Simulation summary

r2SCAN+rVV10 predicts that a single Cl adatom on bare InP(110) has a nearest-neighbour distance to In at the preferred adsorption site of 2.38 Å, a zad − z_top(clean) at the lowest-energy site of 1.63 Å, a Bader charge at the lowest-energy site of -0.64 e and an abs(μ_spin) on the adatom (Hirshfeld, lowest site) of 0.00 μ_B.